DFT results

At the r²SCAN level, Cr2ZnGe [Cmcm] shows a maximum on-site magnetic moment of 3.37 Bohr magnetons, a net magnetization of 0.00 T, an absolute spin polarisation at the Fermi level of 0.00 % and a lowest energy among non-FM spin configurations, referenced to FM of -256.2 meV per magnetic atom.
At the r²SCAN+U level, orthorhombic BeAlVO₄ [No. 62] shows a maximum on-site magnetic moment of 1.56 Bohr magnetons, a net magnetization of 0.00 T and a lowest energy among non-FM spin configurations, referenced to FM of -2 meV per magnetic atom.
At the r²SCAN+rVV10 level, monoclinic CoAu₂Mo₂Te₅ [No. 11] (remark: the magnetic order is undecided) shows a maximum on-site magnetic moment of 2.04 Bohr magnetons and a lowest energy among non-FM spin configurations, referenced to FM of -15 meV per magnetic atom.
At the r²SCAN level, orthorhombic Sc₃Si [No. 62] (remark: the magnetic order is undecided) shows a maximum on-site magnetic moment of 0.34 Bohr magnetons, a net magnetization of 0.00 T, an absolute spin polarisation at the Fermi level of 0.00 % and a lowest energy among non-FM spin configurations, referenced to FM of -3 meV per magnetic atom.
At the r²SCAN level, TaPtCu [Pnma] (remark: the magnetic order is undecided) shows a maximum on-site magnetic moment of 0.40 Bohr magnetons, a net magnetization of 0.20 T, an absolute spin polarisation at the Fermi level of 24 % and a lowest energy among non-FM spin configurations, referenced to FM of 3.4 meV per magnetic atom.
According to r²SCAN, cubic Sr₄TiV₃O₁₂ [No. 229] has a maximum on-site magnetic moment of 0.79 Bohr magnetons, a net magnetization of 0.15 T and a lowest energy among non-FM spin configurations, referenced to FM of 10 meV per magnetic atom.
At the r²SCAN level, hexagonal ZrMnAu₂ [No. 194] shows a maximum on-site magnetic moment of 4.20 Bohr magnetons, a net magnetization of 0.00 T, an absolute spin polarisation at the Fermi level of 0.00 % and a lowest energy among non-FM spin configurations, referenced to FM of -41 meV per magnetic atom.
According to r²SCAN, monoclinic BaCr₂Te₄ [No. 13] (remark: the magnetic order is undecided) has a maximum on-site magnetic moment of 3.21 Bohr magnetons, a net magnetization of 0.00 T and a lowest energy among non-FM spin configurations, referenced to FM of 0.0 meV per magnetic atom.